Simulation summary

Crystal; Case; Functional; Remark; Barrier to migrate 10 Å from its lowest site [eV]
one additional Ni atom in an amorphous SiO2 network carrying one OH group per six Si atoms; defect charge +1, ensemble average over cells; PBEsol on r2SCAN geometries; "not checked against measurements; the glass is a bond-switching model"; 0.95
amorphous AlN with one added Co atom; defect charge +1, ensemble average over cells; r²SCAN; "not checked against measurements; a learned potential made the glass; a saddle is unconfirmed"; 2.62
amorphous Si4O5N2 with one added W atom; defect charge 0, ensemble average over cells; r²SCAN; "not checked against measurements; a learned potential made the glass; an electronic state is unsure"; 4.14
amorphous Nb2O5 with one added Ru atom; defect charge +3, ensemble average over cells; HSE06 on r2SCAN geometries; "not checked against measurements; a learned potential made the glass; a lower path may be missing"; 2.02
an extra Mn atom in organosilicate glass (SiCOH) with CH2 as a quarter of its bridges; charge 0, mean over cells; r²SCAN; "not checked against measurements; the glass is a bond-switching model; a lower path may be missing"; 2.30
extra rhodium atom in H-free silicon oxycarbide glass containing 9% C; defect charge +1, ensemble average over cells; PBEsol on r2SCAN geometries; "not checked against measurements; the glass is a bond-switching model; an electronic state is unsure"; 1.98
interstitial Ir solute atom in amorphous Si:H with c_H = 10 at.%; defect charge 0, ensemble average over cells; r2SCAN+rVV10 on r2SCAN geometries; "not checked against measurements; a learned potential made the glass; a lower path may be missing; a saddle is unconfirmed"; 2.31
interstitial W in organosilicate glass (SiCOH) with a CH3/Si ratio of 2/3; defect charge +1, ensemble average over cells; HSE06 on r2SCAN geometries; "not checked against measurements; the glass is a bond-switching model; a saddle is unconfirmed; a lower path may be missing"; 3.26
amorphous La2Hf2O7 with one added Ir atom; defect charge +1, ensemble average over cells; PBEsol on r2SCAN geometries; "not checked against measurements; a learned potential made the glass; a lower path may be missing"; 2.56